isolated slab with 12 metal-atom layers built from bulk ferroelectric Pca21 ZrO2 in the (001) orientation, polarized along c, with F⁻ adsorbates on the positive surface and fluorine substituted for oxygen on the negative, each at a coverage of 1 per 27 Å²
functional: r2SCAN+rVV10
remark: not checked against measurements
ECN of cation layer 1 from the P+ surface: 5.5
ECN of cation layer 2 from the P+ surface: 6.9
ECN of cation layer 3 from the P+ surface: 6.8
ECN of cation layer 4 from the P+ surface: 6.8
ECN of cation layer 5 from the P+ surface: 6.8
ECN of cation layer 6 from the P+ surface: 6.8

substrate-free HfO2 film 8 cation layers thick, cut parallel to the (110) plane of the cubic Fm-3m crystal, clean slab
functional: r2SCAN+rVV10
remark: not checked against measurements; the film left that phase as it relaxed, and what it became depends on the search
effective coordination number in cation layer 1 from the surface, averaged over both faces: 5.7
effective coordination number in cation layer 2 from the surface, averaged over both faces: 6.7
effective coordination number in cation layer 3 from the surface, averaged over both faces: 6.3
effective coordination number in cation layer 4 from the surface, averaged over both faces: 6.7